Calculated properties

titanium nitride Ti$_2$N (P$\bar{3}$m1) | r²SCAN | maximum on-site magnetic moment: 0.11 μ_B | net magnetization: 0.14 T | magnitude of the spin polarization at the Fermi level: 31 % | lowest energy among non-FM spin configurations, referenced to FM: 3.2 meV per magnetic atom
lanthanum zirconium oxide La$_4$Zr$_3$O$_{12}$ (R3) | r²SCAN | magnetization M: 0.00 Bohr magnetons per atom
MnBa$_2$IF$_5$ (Immm), element: Mn | r2SCAN+U+V (U and V by linear response) | largest magnetic moment on any atom calculated with r2SCAN+U+V: 4.28 μ_B
EuIrGe3 (I4mm) | r²SCAN | density ρ: 9.48 g/cm³ | energy above the convex hull of competing phases: -53 meV atom⁻¹ | cohesive energy E$_c$: 4.83 eV atom⁻¹ | electronic DOS g(E$_F$): 0.46 per eV per atom
actinium protactinium oxide AcPaO$_4$ (R$\bar{3}$m) | r²SCAN | mean atomic volume: 14.9 A^3/atom
La2IrO6 (P2/c) | a learned potential, which relaxed it where DFT didn't | V (MLIP-relaxed): 14.56 A^3/atom | E$_{form}$ (relaxed and evaluated with an ML potential): -2.387 eV atom⁻¹ | ML-predicted energy above hull at the ML-relaxed geometry: 78 meV atom⁻¹
ScTaFe$_4$ intermetallic (P$\bar{3}$m1) | GGA-PBE | density ρ: 9.14 g/cm³ | energy above the convex hull of competing phases: 20 meV atom⁻¹ | cohesive energy E$_c$: 5.55 eV atom⁻¹ | electronic DOS g(E$_F$): 1.01 per eV per atom
Rb2BaCaBr6 (P21/c) | r2SCAN+rVV10 | density ρ: 3.65 g/cm³ | cohesive energy E$_c$: 3.73 eV atom⁻¹
lutetium hafnium oxide Lu$_2$HfO$_5$ (Cmcm) | r²SCAN | E$_{form}$: -3.82 eV atom⁻¹
Mg2Cu2SbP (Pmc21) | r²SCAN | mean atomic volume: 17.2 A^3/atom
BaS$_4$O$_{13}$ (C2/c) | r²SCAN | density ρ: 2.99 g/cm³ | energy above the convex hull of competing phases: -40 meV atom⁻¹ | cohesive energy E$_c$: 4.43 eV atom⁻¹
Cs$_2$SiF$_6$ (Fm$\bar{3}$m) | r2SCAN0 | calculated smallest direct gap: 10.69 eV | density ρ: 3.90 g/cm³